First-principles data

We ran PBE on monoclinic InGaAlP3 (indium gallium aluminum phosphide) (Cm) (uniaxial strain ε = -4.5% along [010]) and found that its frequency of the lowest Γ-point optical mode (negative values denote imaginary frequencies) is 78.11 cm⁻¹.